DD-r2SCAN predicts that N on O's site in monoclinic HfO2 (P21/c) (on the O site with 3 Hf neighbours at a mean 2.08 Å, net spin 0 μB at charge +3 and 1 μB at charge +2, in a metastable form at charge +3) (remark: one charge is never the lowest (negative U); a lower electronic state was found; such values missed their lab check) has an emission width at 0 K (electron capture at charge +3) of 0.61 eV. hybrid DFT (HSE06) gives Mg replacing Si (Mg_Si) in 4H-SiC (k configuration on the Si sublattice, M(q = +1) = 3 μ_B, M(q = 0) = 2 μ_B) (remark: such values missed their lab check) an emission width at 0 K (electron capture at charge +1) of 0.36 eV.